rutile HfO2 (P4_2/mnm), biaxially strained by +3.6% in the (001) plane
functional: DFT (LDA)
theoretical band gap: 3.6 eV
experiment: unstrained HfO2 (monoclinic, P21/c): band gap 6.0 eV (approximate)

Cu2AlSb (Pmn2_1), uniaxial [001] strain of +3%
functional: DFT-PBE
volume: 17 Å³/atom

KNaNiF4 (I4mm), uniaxial [110] strain of +1%
functional: PET-OMat-S+D3(BJ) (machine-learned potential)
volume: 14 Å³/atom

KCuSeO6 (P312), 12 GPa
functional: DFT-PBE
remark: doubtful
hole mass (harmonic mean over directions): 3.297 m_e